polar orthorhombic (Pca21) HfO2 with N on 1.56% of the anion sites and H on 1.56% of the anion sites, stress-free, Hf32O62NH cell by r2SCAN (remark: not checked against measurements) => Hill-averaged bulk modulus 224 GPa, polycrystalline shear modulus in the Hill approximation 117 GPa
polar orthorhombic (Pca21) Hf0.5Zr0.5O2 with Ca on 3.12% of the cation sites and W on 3.12% of the cation sites, stress-free, one quasi-random Hf15Zr15CaWO64 cell by r2SCAN+rVV10 (remark: not checked against measurements) => Hill-averaged bulk modulus 206 GPa, polycrystalline shear modulus in the Hill approximation 110 GPa
P21/c-phase Hf0.5Zr0.5O2 with 6.25% of cation sites Gd, 3.12% of cation sites Si and 1.56% of O sites vacant to compensate charge, stress-free, one quasi-random Zr15Hf14Gd2SiO63 cell by r2SCAN+rVV10 (remark: not checked against measurements) => Hill-averaged bulk modulus 175 GPa, polycrystalline shear modulus in the Hill approximation 75 GPa
P21/c-phase HfO2 with 3.12% of cation sites Al, 3.12% of cation sites Y and 1.56% of O sites vacant to compensate charge, stress-free, one quasi-random Hf30AlYO63 cell by r2SCAN+rVV10 (remark: not checked against measurements) => Hill-averaged bulk modulus 192 GPa, polycrystalline shear modulus in the Hill approximation 102 GPa
o-ZrO2 (Pca2_1) anion-codoped with N (1.56% of the anion sites) and Cl (1.56% of the anion sites), stress-free, Zr32O62NCl cell by PBEsol (remark: not checked against measurements) => Hill-averaged bulk modulus 202 GPa, polycrystalline shear modulus in the Hill approximation 100 GPa
polar orthorhombic (Pca21) ZrO2 with Ga on 3.12% of the cation sites and V on 3.12% of the cation sites, stress-free, one quasi-random Zr30GaVO64 cell by r2SCAN+rVV10 (remark: not checked against measurements) => Hill-averaged bulk modulus 191 GPa, polycrystalline shear modulus in the Hill approximation 96 GPa
monoclinic (P21/c) Hf0.5Zr0.5O2 with Y on 12.5% of the cation sites and F on 6.25% of the anion sites, stress-free, one quasi-random Hf14Zr14Y4O60F4 cell by r2SCAN+rVV10 (remark: not checked against measurements) => Hill-averaged bulk modulus 181 GPa, polycrystalline shear modulus in the Hill approximation 89 GPa
polar o-Hf0.5Zr0.5O2 co-doped on the cation sublattice with Ca (3.12%) and Ta (6.25%), stress-free, one quasi-random Zr15Hf14Ta2CaO64 cell by LDA (remark: not checked against measurements) => Hill-averaged bulk modulus 227 GPa, polycrystalline shear modulus in the Hill approximation 113 GPa
calcium-doped monoclinic HfO2, S.G. P21/c, 3.12% cation-site doping, O-site vacancies 1.56% compensating and 1.56% uncompensated, stress-free, one quasi-random Hf31CaO62 cell by r2SCAN+rVV10 (remark: not checked against measurements) => Hill-averaged bulk modulus 186 GPa, polycrystalline shear modulus in the Hill approximation 97 GPa
polar o-HfO2 co-doped on the cation sublattice with Ca (6.25%) and Nb (12.5%), stress-free, one quasi-random Hf26Nb4Ca2O64 cell by PBEsol (remark: not checked against measurements) => Hill-averaged bulk modulus 204 GPa, polycrystalline shear modulus in the Hill approximation 101 GPa
polar orthorhombic (Pca21) Hf0.25Zr0.75O2 with Al on 12.5% of the cation sites and compensating vacancies on 3.12% of the O sites, stress-free, one quasi-random Zr21Hf7Al4O62 cell by r2SCAN+rVV10 (remark: not checked against measurements; a more distorted form of the stress-free polar phase is lower) => Hill-averaged bulk modulus 163 GPa, polycrystalline shear modulus in the Hill approximation 78 GPa
polar orthorhombic (Pca21) HfO2 with Y on 6.25% of the cation sites and H on 3.12% of the anion sites, stress-free, one quasi-random Hf30Y2O62H2 cell by r2SCAN+rVV10 (remark: not checked against measurements) => Hill-averaged bulk modulus 221 GPa, polycrystalline shear modulus in the Hill approximation 114 GPa
polar orthorhombic HfO2 (space group Pca2_1) with compensating V_O on 1.56% of O sites and Y on 6.25% of cation sites, the dopants filling adjacent cation planes normal to the b axis in turn, stress-free, Hf30Y2O63 cell by HSE06 (remark: not checked against measurements) => Hill-averaged bulk modulus 208 GPa, polycrystalline shear modulus in the Hill approximation 108 GPa
polar o-ZrO2 co-doped on the cation sublattice with Ba (3.12%) and Mo (3.12%), stress-free, one quasi-random Zr30BaMoO64 cell by PBEsol (remark: not checked against measurements; uncertain, as one strain is very soft) => Hill-averaged bulk modulus 178 GPa, polycrystalline shear modulus in the Hill approximation 91 GPa
polar o-ZrO2 co-doped on the cation sublattice with Y (6.25%) and Mo (3.12%), stress-free, one quasi-random Zr29Y2MoO64 cell by PBEsol (remark: not checked against measurements) => Hill-averaged bulk modulus 193 GPa, polycrystalline shear modulus in the Hill approximation 98 GPa
polar o-HfO2 co-doped on the cation sublattice with Sc (3.12%) and P (3.12%), stress-free, one quasi-random Hf30ScPO64 cell by r2SCAN+rVV10 (remark: not checked against measurements) => Hill-averaged bulk modulus 211 GPa, polycrystalline shear modulus in the Hill approximation 108 GPa
tetragonal (P42/nmc) HfO2 with Ho on 18.8% of the cation sites and compensating vacancies on 4.69% of the O sites, stress-free, one quasi-random Hf26Ho6O61 cell by r2SCAN+rVV10 (remark: not checked against measurements; the tetragonal cell is distorted, and is tetragonal only on average; nearer to cubic than to tetragonal) => Hill-averaged bulk modulus 211 GPa, polycrystalline shear modulus in the Hill approximation 82 GPa
polar o-ZrO2 co-doped on the cation sublattice with Ge (6.25%) and Ce (6.25%), stress-free, one quasi-random Zr28Ge2Ce2O64 cell by r2SCAN+rVV10 (remark: not checked against measurements; uncertain, as one strain is very soft) => Hill-averaged bulk modulus 184 GPa, polycrystalline shear modulus in the Hill approximation 76 GPa
polar orthorhombic (Pca21) ZrO2 with Al on 6.25% of the cation sites and H on 3.12% of the anion sites, stress-free, one quasi-random Zr30Al2O62H2 cell by r2SCAN (remark: not checked against measurements) => Hill-averaged bulk modulus 195 GPa, polycrystalline shear modulus in the Hill approximation 96 GPa